Simulation summary

Q: What does DD-PBE0 on HSE06 geometries give for Sr on Hf's site next to Ta on Hf's site in HfO2 in Pca21 (charge 0, spin 1/2, about C1 symmetry, nucleus: Hf with 7 O at 2.03 to 2.27 Å, 4.0 Å from the atom with the most spin) (remark: this charge is never the stable one; the electron may be partly the host's own)?
A: The site spin magnetisation (Voronoi-cell integration) is 0.008 electrons.